Simulation summary

When SiGeS2Se2 [P1, No. 1] is calculated with PBEsol+D3(BJ) (remark: doubtful: it includes the strain energy of another functional's geometry), the mixing enthalpy with respect to Cc GeSSe and Cc SiSSe is -4.536 meV atom⁻¹.
When Si3GeS4Se4 [P1, No. 1] is calculated with PBEsol+D3(BJ) (remark: doubtful: it includes the strain energy of another functional's geometry), the mixing enthalpy with respect to Cc GeSSe and Cc SiSSe is -1.758 meV atom⁻¹.